[HSE06] HfZrGe₂O₈ (space group I4̄, No. 82): calculated max. energy gap near EF = 5.841 eV, calculated electronic gap between occupied and empty levels = 5.841 eV
[PBE] BaCdSbF (space group P4/nmm), Te substituting for Sb, 25% Te: calculated max. energy gap near EF = 0.333 eV, calculated electronic gap between occupied and empty levels = 0.000 eV